Formula, Space group, System, Functional, Result, observed
wurtzite ZnS, -, "(10-10)-oriented surface, thickness t = 13.1 Å", PBEsol, E_vac − E_CBM 3.73 eV, "ZnS (zincblende, F-43m): electron affinity = 3.9 eV"
ordered Hg0.4Zn0.6S, Cm, "As_{S} defect (site 2 of 5), sublattice concentration 1/15", r²SCAN, lattice constant a 6.807 Å; lattice parameter b 3.931 Å; lattice parameter c 16.68 Å; average nearest-neighbor distance at the 4-coordinate dopant site 2.411 Å; volume change per atom 0.610 %, -
Sr2HfSnO6, I4/m, -, PBE, computed widest gap in the density of states around EF 3.858 eV; computed highest occupied to lowest unoccupied eigenvalue gap 3.858 eV, -
ZrAlN2, P-3m1, "(10-10)-oriented surface, thickness t = 10.4 Å", BLYP, computed bandgap energy 0.00 eV, -